First-principles data

Formula, Space group, Theory, Remark, Energy of mixing from BaCa2Al and BaCa2Pb in the Cmcm structure [meV/atom]
Ba₄Ca₈Al₃Pb, "Cm, No. 8", DFT-HSE06, doubtful: it includes the strain energy of another functional's geometry, 3.118